Computed values

| Formula | Space group | Functional | net spin moment [Bohr magnetons per atom] |
|---|---|---|---|
| Rb2RhBr2F4 | I4/mmm | r²SCAN | 0.1 |